Relaxed structures from a DFT study of AlCl3 adsorbed on Al-terminated Al3Ta(110) precovered with 8.6 Cl per nm²

They can include metastable forms and reference structures, such as a clean host or a free molecule. Learned potentials proposed many of the starting structures, and made any amorphous part.

A slab (Al67Cl15Ta18), relaxed in rev-vdW-DF2 with the first 48 atoms held:
100
Lattice="10.8783 0 0 -2.7196 12.8247 0 0 0 30" pbc="T T F"
Al 1.36 2.138 6
Al 4.079 2.138 6
Al 6.799 2.138 6
Al 9.518 2.138 6
Al -1.36 6.412 6
Al 1.36 6.412 6
Al 4.079 6.412 6
Al 6.799 6.412 6
Al -1.36 10.687 6
Al 1.36 10.687 6
Al 4.079 10.687 6
Al 6.799 10.687 6
Al 0 0 7.36
Ta 2.72 0 7.36
Al 5.439 0 7.36
Ta 8.159 0 7.36
Ta 0 4.275 7.36
Al 2.72 4.275 7.36
Ta 5.439 4.275 7.36
Al 8.159 4.275 7.36
Al 0 8.55 7.36
Ta 2.72 8.55 7.36
Al 5.439 8.55 7.36
Ta 8.159 8.55 7.36
Al 1.36 2.138 8.72
Al 4.079 2.138 8.72
Al 6.799 2.138 8.72
Al 9.518 2.138 8.72
Al -1.36 6.412 8.72
Al 1.36 6.412 8.72
Al 4.079 6.412 8.72
Al 6.799 6.412 8.72
Al -1.36 10.687 8.72
Al 1.36 10.687 8.72
Al 4.079 10.687 8.72
Al 6.799 10.687 8.72
Ta 0 0 10.079
Al 2.72 0 10.079
Ta 5.439 0 10.079
Al 8.159 0 10.079
Al 0 4.275 10.079
Ta 2.72 4.275 10.079
Al 5.439 4.275 10.079
Ta 8.159 4.275 10.079
Ta 0 8.55 10.079
Al 2.72 8.55 10.079
Ta 5.439 8.55 10.079
Al 8.159 8.55 10.079
Al 4.083 2.155 11.424
Al 6.79 2.152 11.412
Al -1.354 6.438 11.438
Al 1.351 6.413 11.389
Al 4.079 6.388 11.412
Al 6.8 6.409 11.407
Al -1.349 10.67 11.415
Al 6.786 10.67 11.418
Al 1.369 2.194 11.591
Al 9.515 2.184 11.574
Al 1.373 10.634 11.569
Al 4.067 10.632 11.576
Ta -0.009 4.389 12.711
Ta 2.715 8.424 12.698
Ta 8.154 8.54 12.737
Ta 5.442 4.316 12.802
Ta 0.003 12.8 12.822
Ta 5.441 12.802 12.837
Al 8.157 12.789 12.847
Al 5.442 0.027 12.851
Al 8.188 4.343 12.891
Al 0.006 8.525 12.89
Al 5.424 8.533 12.926
Al 2.692 4.347 12.95
Al 7.109 2.166 14.028
Al 3.809 2.156 14.071
Al 1.353 6.428 14.102
Al 6.797 6.467 14.117
Al -1.362 10.575 14.1
Al 6.809 10.583 14.101
Al 4.073 6.467 14.174
Al 9.498 6.428 14.299
Cl -0.012 2.921 14.88
Cl 2.704 9.801 14.889
Al 1.126 11.638 14.922
Al 4.309 11.626 14.93
Al 1.524 1.011 14.964
Al 9.335 0.994 15.02
Cl 5.503 3.243 15.29
Cl 7.848 5.936 16.07
Cl 0.194 6.851 16.052
Cl -0.294 10.43 16.263
Cl 5.726 10.401 16.263
Cl 2.814 2.145 16.382
Cl 0.038 0.12 16.502
Cl 8.135 2.058 16.531
Cl 4.291 6.867 16.458
Cl 2.716 12.47 16.467
Cl 2.001 4.957 18.366
Cl 5.48 4.211 18.529
Al 3.975 5.708 18.52
Cl 4.278 7.347 19.811

A slab (Al67Cl15Ta18), relaxed in rev-vdW-DF2 with the first 48 atoms held:
100
Lattice="10.8783 0 0 -2.7196 12.8247 0 0 0 30" pbc="T T F"
Al 1.36 2.138 6
Al 4.079 2.138 6
Al 6.799 2.138 6
Al 9.518 2.138 6
Al -1.36 6.412 6
Al 1.36 6.412 6
Al 4.079 6.412 6
Al 6.799 6.412 6
Al -1.36 10.687 6
Al 1.36 10.687 6
Al 4.079 10.687 6
Al 6.799 10.687 6
Al 0 0 7.36
Ta 2.72 0 7.36
Al 5.439 0 7.36
Ta 8.159 0 7.36
Ta 0 4.275 7.36
Al 2.72 4.275 7.36
Ta 5.439 4.275 7.36
Al 8.159 4.275 7.36
Al 0 8.55 7.36
Ta 2.72 8.55 7.36
Al 5.439 8.55 7.36
Ta 8.159 8.55 7.36
Al 1.36 2.138 8.72
Al 4.079 2.138 8.72
Al 6.799 2.138 8.72
Al 9.518 2.138 8.72
Al -1.36 6.412 8.72
Al 1.36 6.412 8.72
Al 4.079 6.412 8.72
Al 6.799 6.412 8.72
Al -1.36 10.687 8.72
Al 1.36 10.687 8.72
Al 4.079 10.687 8.72
Al 6.799 10.687 8.72
Ta 0 0 10.079
Al 2.72 0 10.079
Ta 5.439 0 10.079
Al 8.159 0 10.079
Al 0 4.275 10.079
Ta 2.72 4.275 10.079
Al 5.439 4.275 10.079
Ta 8.159 4.275 10.079
Ta 0 8.55 10.079
Al 2.72 8.55 10.079
Ta 5.439 8.55 10.079
Al 8.159 8.55 10.079
Al 4.071 2.112 11.397
Al 6.801 2.121 11.392
Al 1.343 6.381 11.42
Al 4.088 6.377 11.38
Al -1.359 10.713 11.401
Al 6.801 10.716 11.402
Al -1.368 6.45 11.529
Al 6.811 6.439 11.542
Al 1.352 2.175 11.58
Al 9.521 2.177 11.581
Al 1.351 10.616 11.577
Al 4.085 10.634 11.556
Ta 5.438 4.26 12.7
Ta 2.741 8.418 12.684
Ta 8.167 8.681 12.719
Ta -0.027 4.347 12.794
Al -0.005 0.083 12.858
Al 2.705 4.258 12.933
Al 8.166 4.285 12.859
Al 0.01 8.424 12.906
Al 5.445 8.497 12.88
Ta 0.015 12.812 12.861
Al 2.711 12.788 12.863
Ta 5.414 12.82 12.868
Al 3.997 2.175 14.064
Al 6.815 2.16 14.051
Al 1.404 6.375 14.105
Al 4.125 6.413 14.069
Al -1.289 10.585 14.066
Al 6.762 10.605 14.078
Cl 2.725 9.753 14.793
Al 6.457 5.244 14.928
Cl 8.101 7.285 14.911
Al 9.698 5.555 14.997
Al 1.131 11.617 15.014
Al 4.304 11.577 14.982
Cl 0.033 2.704 15.064
Al 1.667 0.838 15.166
Al 9.194 0.87 15.169
Cl 5.386 2.344 15.935
Cl -0.245 10.178 16.183
Cl 5.69 10.178 16.181
Cl 8.137 12.397 16.242
Cl 5.133 6.541 16.252
Cl 7.979 4.487 16.414
Cl 2.742 12.099 16.63
Al 1.851 6.343 16.717
Cl 2.617 1.093 17.089
Cl 8.292 1.231 17.102
Cl -0.435 6.316 17.086
Cl 2.514 4.435 17.381
Cl 2.463 8.051 17.83

A slab (Al67Cl15Ta18), relaxed in rev-vdW-DF2 with the first 48 atoms held:
100
Lattice="10.8783 0 0 -2.7196 12.8247 0 0 0 30" pbc="T T F"
Al 1.36 2.138 6
Al 4.079 2.138 6
Al 6.799 2.138 6
Al 9.518 2.138 6
Al -1.36 6.412 6
Al 1.36 6.412 6
Al 4.079 6.412 6
Al 6.799 6.412 6
Al -1.36 10.687 6
Al 1.36 10.687 6
Al 4.079 10.687 6
Al 6.799 10.687 6
Al 0 0 7.36
Ta 2.72 0 7.36
Al 5.439 0 7.36
Ta 8.159 0 7.36
Ta 0 4.275 7.36
Al 2.72 4.275 7.36
Ta 5.439 4.275 7.36
Al 8.159 4.275 7.36
Al 0 8.55 7.36
Ta 2.72 8.55 7.36
Al 5.439 8.55 7.36
Ta 8.159 8.55 7.36
Al 1.36 2.138 8.72
Al 4.079 2.138 8.72
Al 6.799 2.138 8.72
Al 9.518 2.138 8.72
Al -1.36 6.412 8.72
Al 1.36 6.412 8.72
Al 4.079 6.412 8.72
Al 6.799 6.412 8.72
Al -1.36 10.687 8.72
Al 1.36 10.687 8.72
Al 4.079 10.687 8.72
Al 6.799 10.687 8.72
Ta 0 0 10.079
Al 2.72 0 10.079
Ta 5.439 0 10.079
Al 8.159 0 10.079
Al 0 4.275 10.079
Ta 2.72 4.275 10.079
Al 5.439 4.275 10.079
Ta 8.159 4.275 10.079
Ta 0 8.55 10.079
Al 2.72 8.55 10.079
Ta 5.439 8.55 10.079
Al 8.159 8.55 10.079
Al 4.084 2.156 11.41
Al -1.34 6.449 11.435
Al 1.366 6.427 11.412
Al 4.083 6.385 11.419
Al 6.797 6.417 11.412
Al -1.352 10.672 11.392
Al 6.787 10.673 11.405
Al 6.793 2.136 11.46
Al 1.356 2.191 11.561
Al 9.513 2.171 11.603
Al 1.364 10.627 11.578
Al 4.066 10.633 11.585
Ta 0.032 4.395 12.685
Ta 2.739 8.427 12.723
Ta 5.461 4.305 12.772
Al 8.224 4.342 12.796
Ta -0.044 12.822 12.796
Al 2.683 12.823 12.84
Al 2.724 4.33 12.857
Al 0.044 8.534 12.907
Ta 8.155 8.517 12.893
Al 5.417 8.558 12.888
Ta 5.413 12.763 12.921
Al 8.114 12.822 12.892
Al -1.374 10.609 14.046
Al 3.831 2.159 14.053
Al 7.397 2.238 14.093
Al 6.783 6.321 14.127
Al 6.701 10.623 14.074
Al -1.281 6.335 14.217
Al 1.443 6.405 14.206
Al 4.12 6.473 14.189
Cl 0.152 3.115 14.843
Al 1.456 1.22 14.886
Al 1.002 11.63 14.869
Cl 2.756 9.842 15.002
Al 4.074 11.867 15.082
Cl 5.566 3.176 15.231
Al 9.113 0.549 15.408
Al 7.817 8.339 15.745
Cl 8.133 5.475 15.879
Cl 3.018 5.624 15.991
Cl 0.143 6.965 16.007
Cl 5.654 7.375 16.184
Cl -0.405 10.44 16.216
Cl 2.841 2.288 16.314
Cl 8.384 2.494 16.279
Cl 6.916 10.311 16.354
Cl 2.19 12.602 16.481
Cl 0.166 0.38 16.624
Cl 5.076 12.371 17.119
Cl 8.624 8.09 17.736

A slab (Al67Cl15Ta18), relaxed in rev-vdW-DF2 with the first 48 atoms held:
100
Lattice="10.8783 0 0 -2.7196 12.8247 0 0 0 30" pbc="T T F"
Al 1.36 2.138 6
Al 4.079 2.138 6
Al 6.799 2.138 6
Al 9.518 2.138 6
Al -1.36 6.412 6
Al 1.36 6.412 6
Al 4.079 6.412 6
Al 6.799 6.412 6
Al -1.36 10.687 6
Al 1.36 10.687 6
Al 4.079 10.687 6
Al 6.799 10.687 6
Al 0 0 7.36
Ta 2.72 0 7.36
Al 5.439 0 7.36
Ta 8.159 0 7.36
Ta 0 4.275 7.36
Al 2.72 4.275 7.36
Ta 5.439 4.275 7.36
Al 8.159 4.275 7.36
Al 0 8.55 7.36
Ta 2.72 8.55 7.36
Al 5.439 8.55 7.36
Ta 8.159 8.55 7.36
Al 1.36 2.138 8.72
Al 4.079 2.138 8.72
Al 6.799 2.138 8.72
Al 9.518 2.138 8.72
Al -1.36 6.412 8.72
Al 1.36 6.412 8.72
Al 4.079 6.412 8.72
Al 6.799 6.412 8.72
Al -1.36 10.687 8.72
Al 1.36 10.687 8.72
Al 4.079 10.687 8.72
Al 6.799 10.687 8.72
Ta 0 0 10.079
Al 2.72 0 10.079
Ta 5.439 0 10.079
Al 8.159 0 10.079
Al 0 4.275 10.079
Ta 2.72 4.275 10.079
Al 5.439 4.275 10.079
Ta 8.159 4.275 10.079
Ta 0 8.55 10.079
Al 2.72 8.55 10.079
Ta 5.439 8.55 10.079
Al 8.159 8.55 10.079
Al 4.074 2.14 11.412
Al 6.78 2.133 11.364
Al 1.354 6.397 11.407
Al 4.084 6.39 11.391
Al 6.795 6.433 11.413
Al -1.356 10.682 11.385
Al 6.789 10.686 11.392
Al -1.353 6.449 11.472
Al 1.358 2.178 11.572
Al 9.512 2.17 11.568
Al 1.364 10.615 11.583
Al 4.061 10.633 11.567
Ta 0.004 4.338 12.725
Ta 2.719 8.415 12.709
Al 5.448 0.026 12.838
Al 10.875 0.007 12.825
Ta 5.435 4.279 12.78
Ta 8.138 8.622 12.842
Ta 0.012 12.8 12.822
Ta 5.442 12.789 12.838
Al 2.695 4.313 12.946
Al 8.171 4.351 12.913
Al 0.005 8.479 12.929
Al 5.41 8.546 12.89
Al 7.115 2.17 13.92
Al 3.868 2.155 14.075
Al 4.046 6.447 14.086
Al 6.694 6.391 14.11
Al -1.312 10.659 14.053
Al 6.747 10.659 14.074
Al 1.35 6.409 14.154
Al -1.289 6.174 14.252
Cl -0.037 2.818 14.866
Cl 2.741 9.789 14.899
Al 1.141 11.61 14.902
Al 4.293 11.652 14.949
Al 1.564 1.018 14.955
Al 9.27 0.945 15.096
Cl 5.629 3.157 15.365
Cl 8.292 7.763 15.384
Cl 5.267 6.624 16.067
Cl -0.284 10.31 16.194
Cl 5.757 10.422 16.267
Cl 2.809 2.26 16.355
Cl 0.156 0.022 16.451
Cl 2.668 12.438 16.486
Cl 9.272 5.037 16.631
Cl 1.612 6.482 16.57
Cl 8.206 1.617 16.865
Al -0.042 5.813 17.977
Cl -0.733 7.575 18.904
Cl 0.737 4.234 19.124

A slab (Al67Cl15Ta18), relaxed in rev-vdW-DF2 with the first 48 atoms held:
100
Lattice="10.8783 0 0 -2.7196 12.8247 0 0 0 30" pbc="T T F"
Al 1.36 2.138 6
Al 4.079 2.138 6
Al 6.799 2.138 6
Al 9.518 2.138 6
Al -1.36 6.412 6
Al 1.36 6.412 6
Al 4.079 6.412 6
Al 6.799 6.412 6
Al -1.36 10.687 6
Al 1.36 10.687 6
Al 4.079 10.687 6
Al 6.799 10.687 6
Al 0 0 7.36
Ta 2.72 0 7.36
Al 5.439 0 7.36
Ta 8.159 0 7.36
Ta 0 4.275 7.36
Al 2.72 4.275 7.36
Ta 5.439 4.275 7.36
Al 8.159 4.275 7.36
Al 0 8.55 7.36
Ta 2.72 8.55 7.36
Al 5.439 8.55 7.36
Ta 8.159 8.55 7.36
Al 1.36 2.138 8.72
Al 4.079 2.138 8.72
Al 6.799 2.138 8.72
Al 9.518 2.138 8.72
Al -1.36 6.412 8.72
Al 1.36 6.412 8.72
Al 4.079 6.412 8.72
Al 6.799 6.412 8.72
Al -1.36 10.687 8.72
Al 1.36 10.687 8.72
Al 4.079 10.687 8.72
Al 6.799 10.687 8.72
Ta 0 0 10.079
Al 2.72 0 10.079
Ta 5.439 0 10.079
Al 8.159 0 10.079
Al 0 4.275 10.079
Ta 2.72 4.275 10.079
Al 5.439 4.275 10.079
Ta 8.159 4.275 10.079
Ta 0 8.55 10.079
Al 2.72 8.55 10.079
Ta 5.439 8.55 10.079
Al 8.159 8.55 10.079
Al 4.09 2.15 11.402
Al 6.797 2.153 11.422
Al -1.343 6.441 11.406
Al 1.357 6.411 11.416
Al 4.075 6.381 11.396
Al 6.796 6.412 11.44
Al -1.354 10.677 11.386
Al 6.789 10.677 11.42
Al 1.365 2.184 11.572
Al 9.508 2.199 11.594
Al 1.368 10.631 11.564
Al 4.074 10.623 11.583
Ta 0.002 4.389 12.711
Ta 2.72 8.416 12.702
Ta 8.169 8.549 12.738
Ta 5.437 4.306 12.791
Ta -0.005 12.794 12.85
Ta 5.438 12.807 12.836
Al 8.155 12.814 12.848
Al 5.441 0.021 12.852
Al 2.685 4.35 12.884
Al 8.177 4.357 12.948
Al 0.029 8.522 12.905
Al 5.437 8.527 12.929
Al 3.777 2.174 14.005
Al -1.369 10.594 14.018
Al 7.055 2.174 14.064
Al 4.101 6.443 14.11
Al 9.506 6.442 14.125
Al 6.811 10.587 14.107
Al 6.82 6.49 14.244
Al 1.362 6.411 14.276
Cl 0.038 2.922 14.88
Cl 2.695 9.807 14.882
Al 4.32 11.623 14.928
Al 9.345 1.037 14.974
Al 1.156 11.665 14.951
Al 1.554 0.988 15.05
Cl 5.348 3.244 15.315
Cl 3.013 5.938 16.051
Cl -0.241 6.804 16.078
Cl 5.717 10.345 16.234
Cl 8.097 2.245 16.384
Cl 6.742 6.416 16.413
Cl -0.227 10.529 16.44
Cl 10.806 0.109 16.502
Cl 2.773 12.485 16.473
Cl 2.73 1.978 16.612
Cl 2.276 8.957 18.39
Al 0.452 9.933 18.794
Cl -1.233 8.77 19.254
Cl 0.558 11.902 19.531

A slab (Al66Cl12Ta18), relaxed in rev-vdW-DF2 with the first 48 atoms held:
96
Lattice="10.8783 0 0 -2.7196 12.8247 0 0 0 30" pbc="T T F"
Al 1.36 2.138 6
Al 4.079 2.138 6
Al 6.799 2.138 6
Al 9.518 2.138 6
Al -1.36 6.412 6
Al 1.36 6.412 6
Al 4.079 6.412 6
Al 6.799 6.412 6
Al -1.36 10.687 6
Al 1.36 10.687 6
Al 4.079 10.687 6
Al 6.799 10.687 6
Al 0 0 7.36
Ta 2.72 0 7.36
Al 5.439 0 7.36
Ta 8.159 0 7.36
Ta 0 4.275 7.36
Al 2.72 4.275 7.36
Ta 5.439 4.275 7.36
Al 8.159 4.275 7.36
Al 0 8.55 7.36
Ta 2.72 8.55 7.36
Al 5.439 8.55 7.36
Ta 8.159 8.55 7.36
Al 1.36 2.138 8.72
Al 4.079 2.138 8.72
Al 6.799 2.138 8.72
Al 9.518 2.138 8.72
Al -1.36 6.412 8.72
Al 1.36 6.412 8.72
Al 4.079 6.412 8.72
Al 6.799 6.412 8.72
Al -1.36 10.687 8.72
Al 1.36 10.687 8.72
Al 4.079 10.687 8.72
Al 6.799 10.687 8.72
Ta 0 0 10.079
Al 2.72 0 10.079
Ta 5.439 0 10.079
Al 8.159 0 10.079
Al 0 4.275 10.079
Ta 2.72 4.275 10.079
Al 5.439 4.275 10.079
Ta 8.159 4.275 10.079
Ta 0 8.55 10.079
Al 2.72 8.55 10.079
Ta 5.439 8.55 10.079
Al 8.159 8.55 10.079
Al 4.061 2.126 11.379
Al 6.799 2.125 11.397
Al 1.35 6.403 11.39
Al 4.09 6.373 11.4
Al -1.339 10.691 11.384
Al 6.802 10.7 11.392
Al 9.506 6.463 11.482
Al 1.352 2.199 11.577
Al 9.522 2.177 11.553
Al 6.816 6.42 11.593
Al 1.38 10.612 11.567
Al 4.094 10.63 11.591
Ta 5.425 4.206 12.74
Al 0.011 0.051 12.825
Ta -0.034 4.368 12.761
Ta 2.751 8.399 12.751
Ta 8.181 8.679 12.764
Ta 0.02 12.807 12.797
Ta 8.158 0.02 12.884
Al 8.138 4.241 12.861
Al 2.696 4.278 12.911
Al 0.016 8.521 12.897
Al 5.453 8.49 12.89
Al 2.73 12.792 12.888
Al 4.05 2.183 14.024
Al 1.359 6.405 14.029
Al -1.356 10.69 14.038
Al 6.789 2.136 14.082
Al 4.2 6.351 14.094
Al 6.7 10.646 14.051
Al 9.463 6.214 14.242
Al 1.663 1.135 14.888
Cl 2.739 9.805 14.88
Al 1.13 11.529 14.865
Cl -0.094 2.906 14.978
Al 9.353 0.952 15.063
Al 6.314 4.735 15.238
Cl 8.159 7.806 15.182
Al 4.447 11.904 15.257
Cl 2.99 2.471 16.178
Cl 8.383 4.989 16.24
Cl -0.322 10.246 16.152
Cl 5.75 10.155 16.164
Cl 6.218 2.769 16.414
Cl 4.97 6.23 16.384
Cl 0.395 0.152 16.465
Cl 2.499 12.338 16.573
Cl 8.256 0.48 17.004
